DFT results

| crystal | symmetry | theory | ρ [g/cc] | E_compound − E_competing phases [meV atom⁻¹] | cohesive energy (E_coh) [eV atom⁻¹] |
|---|---|---|---|---|---|
| CdCu2SiTe2Se2 | No. 5 | r²SCAN | 5.64 | 26 | 3.23 |